{"formula": "a-InGaZnO4 obtained at a quenching rate of 3 K ps⁻¹", "case": "Zn atom (bonded to 4 O at 1.98 to 2.00 Å), quenched sample no. 7, free of defects", "xc": "r2SCAN with semicore states", "remark": "such values missed their lab check; a learned potential made the glass", "C_Q(⁶⁷Zn) [MHz]": -15.0}